Calculated properties

At the LAK ΔSCF on r²SCAN geometries level, a Zn atom (neighbours O at 2.02, 2.04, 2.10, 2.11 and 2.13 Å; nearest metal Zn at 2.82 Å) in non-crystalline In-Zn oxide of metal composition In:Zn = 1:3 (defect-free, quenched sample 5) (remark: not checked against measurements; a learned potential made the glass) shows a Zn 2p BE shift vs. mean Zn BE of the defect-free film of 0.04 eV.
At the r²SCAN+rVV10 level, the etch step (*Ge)3GeF + HF(g) + NH3(g) → (*Ge)2GeF2 + *GeH + NH3(g) (HF breaking the Ge-Ge back bond, with NH3 as the proton's relay) on Ge(111):H (1 H per top Ge) (1.25 nm² cell) shows an interatomic distance between the newly bonded Ge and F atoms in the product of 1.76 Å and an interatomic distance between the newly bonded Ge and H atoms in the product of 1.54 Å.
According to GGA-PBEsol, the band of the N-H stretch of weakly hydrogen-bonded NH bonded to two Si (one mode per cell) at the reacting site after the step N-H* + Ru(EtCp)(dmpd) → N-Ru(EtCp)* + Hdmpd (dmpd = 2,4-dimethylpentadienyl) on β-Si3N4(0001) with 6.0 NH2/nm² and 6.0 NH/nm² (1.5 nm² cell) (remark: the product may have lower forms) has a mean internuclear distance r of the bonds taking part in the stretch of 1.037 Å.
According to HSE06 (partly with r²SCAN force constants) + T-matrix and Boltzmann transport, a substitutional iron impurity at the gallium site (Fe(Ga)) in alpha-Ga2O3 (space group #167) (charge +2, 3 unpaired electrons, no free-carrier scattering, 1e20 defects/cm³, averaged over directions) (remark: the same calculation in r2SCAN missed its lab check on dopants that give free carriers; the defect's scattering is probably a little low; leaves out scattering by the defect's spin or reorientation) has a phonon thermal conductivity at 200 K of 21.2 W/(m·K), a phonon thermal conductivity at 400 K of 9.85 W/(m·K) and a phonon thermal conductivity at 600 K of 6.62 W/(m·K).
At the DD-PBE0 on HSE06 geometries level, the titanium interstitial (Ti(i)) in diamond cubic Si (charge 0, spin 1, about C3v symmetry) (remark: the ground state is unsure) shows a summed spin population Σρ(Si) of 1.01 electrons and a summed spin population Σρ(Ti) of 0.99 electrons.
According to DD-r²SCAN, a pair made of a substitutional carbon impurity at the nitrogen site and a substitutional beryllium impurity at the aluminum site (C(N)–Be(Al)) in wurtzite AlN (in its lowest form at each charge) (remark: the pair may not be bound; not checked against measurements) has a lowest diagonal component of the elastic dipole tensor in its principal axes, for charge state -2 and a Fermi level at the valence band edge (positive if it swells the crystal) of -11.9 eV, an intermediate principal value of the elastic dipole tensor (positive = expansive) for charge state -2, Fermi level at the VBM of 9.9 eV and a P1 in the -2 charge state for EF = Ev (elastic dipole principal values ordered P1 ≥ P2 ≥ P3, positive for dilatation of the crystal) of 10.1 eV.
At the r²SCAN level, silicon diffusing interstitially in VN (space group #187) shows a Bader atomic charge of silicon in the transition-state configuration of 2.10 e, a transition-state silicon magnetic moment of 0 Bohr magnetons, a saddle-point relaxation volume of 18.0 Å^3, a nearest silicon-nitrogen distance at the transition state of 1.64 Å and a nearest silicon-vanadium distance at the transition state of 2.04 Å.
At the BEEF-vdW on rev-vdW-DF2 geometries level, an ordered monolayer of the phosphonic acid C11H26NO3P (R-PO(OH)2 → RPO3H* + ½ H2, R = 11-aminoundecyl) on unmodified RuAl (110) surface (3.99 molecules per nm², 1 per cell) (remark: this kind of calculation missed its lab check; r2SCAN+rVV10's magnetism here may be an artefact; such changes were mostly too negative) shows a work function difference (coated minus uncoated) of -1.89 eV.
At the r²SCAN+rVV10//rev-vdW-DF2 level, the reaction CuI* + Al* → AlI* + Cu* on Al/Cu-terminated η2-CuAl(001) (axes b < c < a) (remark: the same calculation in rev-vdW-DF2 missed its lab check) shows an activation barrier from reactants adsorbed at infinite separation of 0.80 eV.
According to ωB97X-D3(BJ), TS(Zn(C2H5)2 + O → Zn(C2H4)(C2H5) + OH, gas-phase abstraction) (triplet path) has a total spin population on the atoms of the first reactant of 1.39.
According to rev-vdW-DF2, CH3CH* dissociation to CH2CH* + H* at the (100) surface of iridium (remark: not checked against measurements) has a surface reaction energy ΔE, each adsorbate in its own cell of -0.51 eV.
At the LAK on r²SCAN geometries level, an O atom (neighbours Ga at 1.86 Å (which has 4 O), Zn at 2.01 Å (3 O), Zn at 2.05 Å (4 O), Zn at 2.15 Å (4 O); 2.57 Å from the defect) at an O vacancy with one H 3.9 Å away (charge -1; as H on metal; the missing O was bonded to 1 Ga and 3 Zn; the metals nearest to the vacant site are Zn at 1.5 Å, Zn at 1.6 Å, Zn at 1.8 Å, Zn at 2.0 Å and Zn at 3.3 Å) in non-crystalline Ga-Zn oxide of metal composition Ga:Zn = 1:2 (remark: such values missed their lab check; a learned potential made the glass; metals trap two of the electrons, and in HSE06 such forms are almost never as stable as charge +1) shows a NQCC C_Q for ¹⁷O of -2.40 MHz and an electric field gradient asymmetry parameter of 0.18.
At the DD-r²SCAN level, a substitutional copper impurity at the gallium site (Cu(Ga)) in 3C-GaP (net spin 2 μB at charge 0 and 1 μB at charge -1) shows a mass-weighted displacement ΔQ between charge states 0 and -1 of 1.50 amu^½ Å and a largest atomic displacement between the 0 and -1 charge states of 0.07 Å.
According to r²SCAN, the molybdenum interstitial (Mo(i)) in zinc-blende GaAs (in the lowest form on its migration path) (remark: this method missed its lab check) has a lowest diagonal component of the elastic dipole tensor in its principal axes, for charge state +2 and a Fermi level at the valence band edge (positive if it swells the crystal) of 5.4 eV, an intermediate principal value of the elastic dipole tensor (positive = expansive) for charge state +2, Fermi level at the VBM of 6.6 eV and a P1 in the +2 charge state for EF = Ev (elastic dipole principal values ordered P1 ≥ P2 ≥ P3, positive for dilatation of the crystal) of 6.6 eV.
At the HSE level, gallium interstitial near the heterointerface of an amorphous HfO2 film on amorphous In3GaZn2O8 (0.0 Å into the amorphous In3GaZn2O8 from interface 2, bonded to 4 O at charge +3, bonded to 1 Ga + 3 O at charge +1, Fermi level at the VBM of amorphous In3GaZn2O8, against α-Ga) (remark: one site in one model; includes a wider rearrangement of the stack; not converged with the cell's size; a hybrid's energy for a metal is a doubtful reference; not checked against measurements) shows a ΔEf, charge state +3 of -7.30 eV, a ΔEf, charge state +2 of -3.23 eV and a ΔEf, charge state +1 of -1.06 eV.
At the HSE level, Tc on In's site in zinc-blende InP (space group F-43m) (in its lowest form at each charge) shows a change in defect formation energy at -1.5% volumetric strain under hydrostatic deformation, charge state +1, Fermi level at the VBM of -82 meV, a change in defect formation energy at +1.5% volumetric strain under hydrostatic deformation, charge state +1, Fermi level at the VBM of 80 meV, a ΔE_form (-2% biaxial strain, (001) plane, q = +1, EF at VBM) of -34 meV, a ΔE_form (+2% biaxial strain, (001) plane, q = +1, EF at VBM) of 223 meV, a strain-induced shift in formation energy for charge state q = +1 with EF at the valence band maximum, uniaxial stress along [110], ε = -1% of 26 meV and a strain-induced shift in formation energy for charge state q = +1 with EF at the valence band maximum, uniaxial stress along [110], ε = +1% of 56 meV.
According to optB88-vdW on rev-vdW-DF2 geometries, an ordered monolayer of the phosphonic acid C11H25O4P (R-PO(OH)2 → RPO3H* + ½ H2, R = 11-hydroxyundecyl) on clean silver (111) surface (3.97 molecules per nm², 2 per cell) (remark: this kind of calculation missed its lab check; such changes were mostly too negative; noisy by about 0.05 eV) has a work function difference (coated minus uncoated) of 0.17 eV.
At the rev-vdW-DF2 level, the reaction MoOCl4* → MoCl4* + O* on Mo(321) precovered with 7.2 Cl per nm² (1.11 nm² cell) (remark: the layer rearranges into a higher form than its reference, and a lower one may exist; further bonds break past the saddle) shows a stretched Mo-O bond length in the TS geometry (bond breaking) of 2.21 Å, an absolute value of the transition-state imaginary frequency, frozen slab of 11 cm⁻¹, a Q_ads^TS (Bader, net) of -2.24 e and a ΔZPE‡ (forward) of -0.02 eV.
At the r²SCAN level, Ni occupying a Co site at the coincidence-site-lattice Σ5 (310)[001] symmetric tilt boundary in fluorite CoSi2 (substituting for Co 0.2 Å from the boundary plane, one solute atom per 0.89 nm²) (remark: not checked against measurements) shows a segregation energy E_seg (zero: solute substituting in bulk CoSi2, negative: bound) of -0.13 eV.
According to transition-state theory with Eckart tunneling on ωB97M-V//ωB97X-D3(BJ), the metathesis reaction SnH3Cl + AlH3 → SnH4 + AlH2Cl in the gas phase (remark: not checked against measurements; overstated, as the saddle lies below the reactants) has a log10 k at 100 °C (high-pressure limit, k in cm³ molecule⁻¹ s⁻¹) of -9.4, a log10 k at 200 °C (high-pressure limit, k in cm³ molecule⁻¹ s⁻¹) of -9.5, a log10 k at 300 °C (high-pressure limit, k in cm³ molecule⁻¹ s⁻¹) of -9.8 and a log10 k at 400 °C (high-pressure limit, k in cm³ molecule⁻¹ s⁻¹) of -10.1.
At the r²SCAN+rVV10 level, (Sc, Nb) co-doped BaZrO3 perovskite (1 Sc and 1 Nb on Zr sites per 8 f.u.) (lowest arrangement found, stress-free, space group C2/m, pseudocubic axes a ≤ b ≤ c) (remark: not checked against measurements; its symmetry isn't settled) shows an a-axis length of 4.173 Å, a unit-cell edge length b of 4.173 Å, a cell length c of 4.179 Å, a formula unit volume Vfu of 72.77 Å^3 and a mean bridging-anion bond angle between neighbouring octahedra of 179.3 deg.
At the HSE06 on r²SCAN geometries level, an O atom (bonded to 1 In and 3 Ga; 3.41 Å from the defect) at interstitial H (charge +1; as a hydroxyl; nearest metals Ga at 2.2 Å, Ga at 2.4 Å, Ga at 2.7 Å, Ga at 2.7 Å and Ga at 2.8 Å) in non-crystalline In-Ga oxide of metal composition In:Ga = 1:2 (remark: such values missed their lab check; a learned potential made the glass; includes a lasting rearrangement of the glass) shows a NQCC C_Q for ¹⁷O of 3.06 MHz.
According to r²SCAN, a germanium dangling bond back-bonded to three O atoms with an Br atom added, near the interface of GeO2 on germanium(001) (3.6 Å into the amorphous GeO2 from interface 2) (remark: one site in one model; shallow levels aren't counted; a lower structure may be missing) has a q for all EF within the Ge band gap of 0.00 e.
According to RPBE, TaAl3 (space group #139) (D022 structure, in compression along [100], other stresses relaxed) (remark: not checked against measurements) has an ideal compressive strength σc (first local maximum in true stress) of 18.2 GPa and a compressive engineering strain at peak stress of 11 %.